Calculated properties

Task: estimate the r2SCAN+rVV10 result for initially bare Pt(111), after adsorbing 30.0 O per nm² (0.80 nm² cell) (remark: a rebuilt layer, which a real surface needn't reach; from a provisional projection; r2SCAN+rVV10's magnetism here may be an artefact).
Answer: average O–Pt ICOHP of added O bonded to 3 Pt -3.21 eV and mean O-Pt bond order (ICOBI) for added O bonded to 3 Pt 0.46